Calculated properties

[r2SCAN+rVV10] hydrogen-passivated Si(110) surface with one H per outermost Si atom, Ru atom (bonded to 4 O) of intact adsorbed RuO4, θ = 0.80 nm⁻² (remark: at best metastable, as a reacted form is lower; a bond of the surface opens): d_min(Ru–O) = 1.67 Å, largest bond length d(Ru–O) = 1.90 Å, height h above the top non-H atom of the adsorbate-free slab = 3.0 Å